[r²SCAN] Mg3RhAu2In3 in P-62m: field gradient Vzz (In) = -8.25 ×10²¹ V/m², field gradient's asymmetry (In) = 0.05, quadrupole coupling size (In) = 154 MHz, highest NQR line (In) = 25.7 MHz